DFT results

clean W(110), reaction HfCp(OMe)3 → HfC8H12O3* + H* + H* (in which further bonds part too; HfCp(OMe)3 = (cyclopentadienyl)trimethoxohafnium), in-plane cell area 1.13 nm² by r2SCAN+rVV10 -> C-H distance at the transition state (a bond that the reaction breaks) 1.32 Å, lower bound on the transition state's imaginary frequency 334 cm-1, zero-point correction to the transition-state energy (relative to the separated reactants) -0.24 eV
clean Ru(0001), reaction SiMe3(NEt2) → C7H18NSi* + H* (by C-H scission; SiMe3(NEt2) = (diethylamino)trimethylsilane), in-plane cell area 1.01 nm² by r2SCAN+rVV10 -> C-H distance at the transition state (a bond that the reaction breaks) 1.43 Å, lower bound on the transition state's imaginary frequency 858 cm-1, zero-point correction to the transition-state energy (relative to the separated reactants) -0.19 eV
clean Cu(111), reaction SiMe3(OMe) → C4H11OSi* + H* (by C-H scission; SiMe3(OMe) = methoxytrimethylsilane), in-plane cell area 0.88 nm² by r2SCAN+rVV10 -> C-H distance at the transition state (a bond that the reaction breaks) 1.68 Å, lower bound on the transition state's imaginary frequency 968 cm-1, zero-point correction to the transition-state energy (relative to the separated reactants) -0.17 eV
bare TiN(100), reaction phenol → C6H5O* + H* (by C-H scission, on the surface's metal atoms), 1.16 nm² cell by r2SCAN+rVV10 -> C-H distance at the transition state (a bond that the reaction breaks) 1.62 Å, lower bound on the transition state's imaginary frequency 824 cm-1